DFT results

LAK on r²SCAN geometries predicts that SnO2 (P42/mnm) with Zr on 2.08% of the Sn sites (5.7×10²⁰ cm⁻³) (periodic array of neutral dopants, at the undoped r2SCAN lattice, no spin-orbit coupling) (remark: not checked against measurements) has a free carriers per dopant in the host bands of 0.00.
TASK on r²SCAN geometries predicts that SiGe (F-43m) with Sn on 3.12% of the Si sites (7.3×10²⁰ cm⁻³) (ordered alloy, periodic array of neutral dopants, at the undoped r2SCAN lattice, no spin-orbit coupling) (remark: not checked against measurements) has a free carriers per dopant in the host bands of 0.00.
LAK on r²SCAN geometries predicts that 1.85 at.% Sn-substituted Si (Fd-3m, impurity density 9.2×10²⁰ cm⁻³) (neutral dopants in a periodic supercell, undoped r2SCAN lattice parameters, without SOC) (remark: not checked against measurements) has a free carriers per dopant in the host bands of 0.00.
LAK on r²SCAN geometries gives InGaZnO4 (R3m) with Be on 25% of the Zn sites (3.1×10²¹ cm⁻³) (crystal with Ga and Zn in separate layers, periodic array of neutral dopants, at the undoped r2SCAN lattice, no spin-orbit coupling) (remark: not checked against measurements) a free carriers per dopant in the host bands of 0.00.